First-principles data

Crystal, Space group, Case, Functional, Remark, Result
NaAg3S2, No. 227, "Ni dopant on an Ag site, sublattice concentration 1/12", PBEsol, -, net spin moment of the cell 1 μB; largest spin moment on one atom 0.623 μB
Mg2NiCu, No. 225, -, r2SCAN+rVV10, -, density of states within about 0.2 eV of the Fermi level 0.411 states/eV per atom; mean Fermi velocity 8.064 10⁵ m/s
CaBi2O4(010) surface, No. 43, t_film = 8.9 Å, PBEsol, -, ionization energy 4.93 eV
CaPd6Cu6, C2/m, "neutral Pd vacancy (site 1 of 3), 26-atom cell, from the pure elements", r2SCAN+SOC, doubtful: it includes the strain energy of another functional's geometry, defect formation energy 1.38 eV